We ran HSE03 on a two-dimensional structure of Sc₆Se₃Te₂S₄ (remark: doubtful) and found that its ionization energy is 6.5 eV.